crystal  space group  case  functional  remark  substitutional energy [eV]
AsIn₃N₂  P3m1  Sn substitutional on As (site 2 of 2), 1 out of 6  DFT (LDA)  doubtful: it includes the strain energy of another functional's geometry  0.9
C₂GaTa₄Zn  P6̄m2  Sn substitutional on Ga, 1 out of 4  DFT (r2SCAN)  doubtful  0.9